* tetragonal Bi2 O2 S1 (I4/mmm), (101) slab, outermost layer Bi, subsurface O, from the bulk band edges: DFT-HSE06 conduction band minimum below the vacuum level 3.20 eV
* tetragonal Cu2 O8 Sr5 (I4/mmm), (110) slab, outermost layer a half-occupied layer of Sr, subsurface 4 O, from the bulk band edges: DFT-r2SCAN (remark: The ionisation energy lies outside the usual range, so it may be wrong) conduction band minimum below the vacuum level 1.07 eV
* cubic ordered In<sub>0.75</sub>Al<sub>0.25</sub>Sb (P-43m), (110) slab, outermost layer In<sub>2</sub>Sb<sub>2</sub>, subsurface InAlSb<sub>2</sub>, from the bulk band edges: r²SCAN+rVV10 conduction band minimum below the vacuum level 4.20 eV
* cubic Ir3 Si7 (Im-3m), (110) slab, outermost layer IrSi, subsurface Si, from the bulk band edges: DFT-r2SCAN conduction band minimum below the vacuum level 4.39 eV
* MgCdZn2Se4 (I-42m), (102) surface, ending in MgCdZn2Se4 over MgCdZn2Se4, from the bulk band edges: DFT-HSE06 conduction band minimum below the vacuum level 3.94 eV
* AgBSe2 (I-42d), (102) surface, ending in Se over Ag2B2Se2, from the bulk band edges: DFT-HSE06 conduction band minimum below the vacuum level 3.18 eV
* orthorhombic Au1 Li3 S2 (Ibam), (121) slab, outermost layer a half-occupied layer of Au, subsurface Li, from the bulk band edges: DFT-HSE06 conduction band minimum below the vacuum level 2.13 eV
* tetragonal Cl1 Pr1 Te1 (P4/nmm), (101) slab, outermost layer Te, subsurface Cl, from the bulk band edges: DFT-HSE06 (remark: 4f levels left out) conduction band minimum below the vacuum level 4.97 eV
* CaMg2N2 (P-3m1), (10-12) surface, ending in N over Mg, from the bulk band edges: DFT-r2SCAN conduction band minimum below the vacuum level 1.21 eV
* monoclinic ordered ZnSiAs<sub>1.5</sub>P<sub>0.5</sub> (C2), (11-1) slab, outermost layer ZnSiAsP, subsurface SiAs, from the bulk band edges: DFT-HSE06 conduction band minimum below the vacuum level 3.74 eV
* trigonal Al4 O9 V2 (P-3c1), (0001) slab, outermost layer V, subsurface 3 O, from the bulk band edges: r²SCAN+U conduction band minimum below the vacuum level 2.96 eV
* trigonal Cr2 O8 Rb1 Sc1 (P-3m1), (10-10) slab, outermost layer O (out of CrO<sub>2</sub>), subsurface CrO (out of CrO<sub>2</sub>) and 2 O, from the bulk band edges: DFT-HSE06 conduction band minimum below the vacuum level 6.06 eV
* Zn2Sc2O5 (R3m), (11-20) surface, ending in Zn2Sc2O5 over Zn2Sc2O5, from the bulk band edges: DFT-HSE06 conduction band minimum below the vacuum level 1.85 eV
* orthorhombic O6 Ta2 Zn1 (Imm2), (110) slab, outermost layer a half-occupied layer of O, subsurface O and Ta, from the bulk band edges: DFT-HSE06 conduction band minimum below the vacuum level 3.89 eV
* hexagonal Na<sub>3</sub>Bi (P6<sub>3</sub>/mmc), (0001) slab, outermost layer Na, subsurface NaBi, from the bulk band edges: DFT-HSE06 conduction band minimum below the vacuum level 2.71 eV
* CaZrO3 (R-3c), (10-11) surface, ending in half a plane of CaO over O, from the bulk band edges: DFT-HSE06 conduction band minimum below the vacuum level 1.21 eV